First-principles data

Compound, System, Method, Remark, Result
clean (0001) facet of Ru, "reaction HfCl4 → HfCl3* + Cl* at a full inhibitor layer of diethyl sulfide (bound by Et2S → C2H5S* + C2H5*; 2.5 per nm²), simulation cell cross-section 1.57 nm²", r²SCAN+rVV10, "the inhibitors move aside, over an unknown barrier", Bader charge of the reacting Hf atom at the transition state 2.12 e; Bader charge of the reacting Cl atom at the transition state -0.58 e
gas-phase EI fragmentation pathway GaCl(AsH3) + e⁻ → Ga(AsH3) + Cl⁺ + 2e⁻, -, ωB97M-V//ωB97X-D3(BJ), not checked against measurements, thermochemical threshold energy at 0 K 17.75 eV
gas-phase reaction VF4 → VF3 + F, -, CCSD(T)//PBE0-D3(BJ), the program warned about an electronic state, bond dissociation enthalpy at 298 K 471.9 kJ/mol
adsorbed NiCl2 on Si-terminated NiSi2(111), -, r²SCAN+rVV10//rev-vdW-DF2, the same calculation in rev-vdW-DF2 missed its lab check, "adsorption energy (negative if bound) -2.77 eV; formation energy (against Ni(s), HCl(g) and H2(g)) -1.69 eV"
"methylated amorphous SiO2 (a model of SiOCH), with 2.8 Si-CH3 and 1.4 OH per nm²", "reaction benzotriazole → C6H4N3* + H* (by N-H scission, opening one of the surface's Si-O bonds), 1.45 nm² cell", r²SCAN+rVV10, one patch of a glass that a learned potential made; the slab may have a lower form, H-O distance at the transition state (a bond that the reaction forms) 1.16 Å; N-Si distance at the transition state (a bond that the reaction forms) 1.93 Å; N-H distance at the transition state (a bond that the reaction breaks) 1.30 Å; O-Si distance at the transition state (a bond that the reaction breaks) 1.99 Å; lower bound on the transition state's imaginary frequency 524 cm-1
formation of the TiCl3⁺/OH⁻ ion pair in electron collisions with free TiCl3(OH) molecules, -, PBE0-D3(BJ)//ωB97X-D3(BJ), not checked against measurements, thermochemical threshold energy at 0 K 11.65 eV
a Si dangling bond (backed by three C) near the interface of SiO2 on the polar faces of 4H-SiC, "0.8 Å into the 4H-SiC from interface 1, the Si face, (0001), of 4H-SiC against SiO2, total charge 0, reaction: Si-H → bare Si + H in a nearby bond", r2SCAN, one path at one site in one model; the bonds that change differ from those named; the same calculation in HSE06 missed its lab check, energy of the final state relative to the neutral passivated site alone 2.07 eV
pristine (001) facet of monoclinic-phase WO3, "ordered monolayer of the phosphonic acid C2H7O3P (R-PO(OH)2 → RPO3H* + H*, R = ethyl, H* on a surface anion)", BEEF-vdW on rev-vdW-DF2 geometries, "not checked against measurements; a small difference, which magnifies errors; at one density or more, protons moved, so the layer isn't quite the equation's product", "reaction energy per added molecule (on going from 1.84 to 3.69 per nm², negative if favourable) -1.3 eV"